iPrOH adsorbed on Mo(110), with half a layer of O in threefold hollows (2×1), coverage 0.89 per nm², intact by r2SCAN+rVV10 (remark: not checked against measurements) → adsorption energy (negative if bound) -1.21 eV